First-principles data

germanium, substitutional Cd, at the measured lattice, charge -1, spin 1/2, about Cs symmetry, nucleus: Ge with 4 Ge at 2.44 to 2.45 Å, 3.92 Å from the atom with the most spin by HSE06 (remark: probably depends on the cell's size; sensitive to the k-mesh; the isotropic part lacks core polarization) => isotropic ⁷³Ge hyperfine coupling a -3.83 MHz, axial ⁷³Ge hyperfine coupling b (A∥ = a + 2b) -1.70 MHz
rutile TiO2 (space group P42/mnm), Tc on Ti's site, charge -1, spin 1, about D2h symmetry, nucleus: Ti with 6 O at 1.93 to 1.99 Å, 3.58 Å from the atom with the most spin, mean of 4 alike by HSE06 (remark: not checked against measurements) => quadrupole coupling eQVzz/h of ⁴⁷Ti -20.8 MHz, field-gradient asymmetry η 0.57
cleavage of the Zn–O bond in the Zn(OH)(H₂O)₂–OSn(OH)₃ cluster (a model of In, Ga, Zn or Sn oxide, e.g. IGZO or ITO) by aqueous OH⁻, reactants plus 3 explicit H2O, etchant conc. 1 M, hydrolysis route by ωB97M-V/SMD//B3LYP-D4 (remark: this method missed its lab check; the change with temperature is unreliable; the metal has fewer neighbors than in many solids, so may react far more easily than its film; the metal may hold too few waters; ωB97M-V's barriers on metals are below measured ones; forms with a further bridge, which can be much lower, were left out) => Gibbs energy barrier at 80 °C (largest rise from the reactants or any minimum reached first) 34.4 kJ/mol, log10 of the Eyring rate per bond in s⁻¹ (80 °C, 1 mol/L of etchant) 7.8
conversion of adsorbed C₂H₅ and adsorbed oxygen into adsorbed C₂H₄ and adsorbed OH on Rh(100) by harmonic transition-state theory on optB88-vdW//rev-vdW-DF2 (remark: the same calculation in rev-vdW-DF2 missed its lab check on barriers; a lower path, on which other bonds change too, may exist) => log10 of the forward rate constant in s⁻¹ (200 °C, per site at unit coverages) 5.1, log10 of the forward rate constant in s⁻¹ (300 °C, per site at unit coverages) 6.3, log10 of the forward rate constant in s⁻¹ (400 °C, per site at unit coverages) 7.2, log10 of the backward rate constant in s⁻¹ (300 °C, per site at unit coverages) 2.9
interstitial H in a non-crystalline Al-Sn-Zn mixed oxide (Al:Sn:Zn = 1:2:4 by moles of metal) by DD-PBE0 (remark: a learned potential made the glass; not checked against measurements) => standard deviation over sites of the transition level (+1/-1, counting only the hydride at -1) 0.25 eV
MoBr₄ on Si-terminated tetragonal MoSi₂(112) at an initial Si adatom coverage of 16.9 × 10¹⁴ cm⁻², simulation cell of 1.24 nm² in the surface plane by RPBE//rev-vdW-DF2 (remark: the same calculation in rev-vdW-DF2 missed its lab check on clean surfaces; the surface itself rearranges; the layer rearranges into a lower form than its reference; an adsorbed state may be short-lived; the layer has a lower arrangement that the search missed) => adsorption energy (negative if bound) -1.12 eV
cubic BAs (space group F-43m), C on As's site next to C on As's site, charge 0, Cs symmetry, local vibrational mode: the 8th highest of 12 found about its light atoms, in a phonon gap by r²SCAN (remark: the structure may be metastable in r2SCAN; further local modes may be missing) => share of the mode's kinetic energy (on a B 1.81 Å from the defect's C) 0.02, angle of the motion from a ⟨100⟩ direction (for the defect's C with the shorter distance to its nearest B) 2 degrees
amorphous In-Ga-Zn-O (In:Ga:Zn = 2:1:1), O atom (bonded to 3 In and 1 Zn; 3.07 Å from the defect) at an O vacancy holding two H (charge 0; as two H on metals; the missing O was bonded to 3 In; nearest metals In at 1.9 Å, In at 2.1 Å, In at 2.3 Å, In at 3.1 Å and Ga at 3.4 Å) by r²SCAN (remark: such values missed their lab check; a learned potential made the glass) => quadrupole coupling C_Q of ¹⁷O -1.69 MHz, field-gradient asymmetry η 0.76
substitutionally Ta-doped HfS₂ (P-3m1, 11.1% of Hf sites, 1.7×10²¹ cm⁻³), bulk layered compound, periodic impurities in the neutral charge state, lattice vectors from r2SCAN+rVV10 before doping, SOC off by r2SCAN on r2SCAN+rVV10 geometries (remark: not checked against measurements) => Fermi level above the conduction band edge (undoped host with as many electrons in jellium) 0.185 eV
phosphorus (space group Cmce, no. 64), cleavage along the (001) plane, black phosphorus structure, a < c < b by r2SCAN+rVV10 (remark: this method missed its lab check; leaves out plastic flow and lattice trapping) => Griffith mode-I fracture toughness (lowest over the crack front's directions) 0.152 MPa m^0.5, Griffith mode-I fracture toughness (highest over the crack front's directions) 0.288 MPa m^0.5
triniobium aluminide (space group Pm-3n, no. 223), self-supporting film (orientation (100), thickness 1.5 nm), 11-atomic-layer slab, Al/Nb termination on both surfaces, T = 300 K, transport along the higher-conductivity in-plane <100> direction by RPBE on rescaled r2SCAN geometries (remark: not checked against measurements; functionals differ widely on its moments) => ballistic conductance per width 7.30 G₀/nm, ballistic conductance per cross-sectional area 0.375 ×10¹⁵ S/m², ratio to the bulk's ballistic conductance per area 0.391, ratio to the bulk's conductivity (at the same constant relaxation time) 0.205
amorphous In-Zn-O with In:Zn = 1:2, O atom (neighbours Zn at 1.97 Å (which has 4 O), Zn at 1.98 Å (4 O), Zn at 2.00 Å (4 O), Zn at 2.02 Å (4 O)), pristine, quenched model 1, 1 eV broadening, energies calibrated against the measured ZnO peak by r2SCAN with a full core hole (remark: such values missed their lab check; a learned potential made the glass) => onset of the O K-edge absorption (where the cross-section reaches 0.25 Mb) 532.26 eV, centroid of the O K-edge absorption (over 528 to 548 eV) 538.26 eV, peak energy of the O K-edge absorption (1st of 3 peaks) 534.3 eV, peak energy of the O K-edge absorption (2nd of 3 peaks) 536.9 eV, peak energy of the O K-edge absorption (3rd of 3 peaks) 545.9 eV
bare tetragonal SrTiO3(001), TiO2-ended, ordered monolayer of the thiol C10H5F17S (R-SH → RS* + H*, R = 1H,1H,2H,2H-perfluorodecyl, H* on a surface anion), 2.2 molecules/nm², 2 per cell by r2SCAN+rVV10 on rev-vdW-DF2 geometries (remark: not checked against measurements) => reaction energy per molecule (from the uncoated surface and the gas, negative if favourable) -2.08 eV
selenium-substituted Zn₀.₆₇Mg₀.₃₃O in the wurtzite structure at an anion-site concentration of 4.17%, zero stress, single Zn₃₂Mg₁₆O₄₆Se₂ SQS, monodomain state by HSE06 (remark: the same calculation in r2SCAN+rVV10 missed its lab check) => piezoelectric constant d33 13.0 pm/V, piezoelectric constant d31 -5.8 pm/V, piezoelectric constant d15 -9.0 pm/V, piezoelectric constant d33,f of a clamped film (along c) 7.14 pm/V
polar Pca2₁ phase of ZrO₂ with 12.5 cat.% Ti, (111)-oriented film at 0% biaxial strain, single Zr₂₈Ti₄O₆₄ special quasirandom structure, lowest unconstrained polarization-switching path found for 32 formula units by PBEsol (remark: not checked against measurements) => switching barrier 20.4 meV per formula unit
Mo(110), with half a layer of O in threefold hollows (2×1), then modified (added F: 7.2 per nm²), recoil ejection of F from the surface, single trajectory, F bonded to 3 Mo atoms of the slab and 0.02 Å lower than the highest atom, given 5.287 eV of kinetic energy along the outward normal, 1.12 nm² supercell, T = 0 K by r2SCAN molecular dynamics => kinetic energy of the F along the normal (at 7.6 fs) 4.26 eV, kinetic energy of the F along the normal (at 16.56 fs) 2.75 eV, kinetic energy of the F along the normal (at 25.85 fs) 1.77 eV, kinetic energy of the F along the normal (at 39.94 fs) 1.12 eV, kinetic energy of the F along the normal (at 56.84 fs) 0.87 eV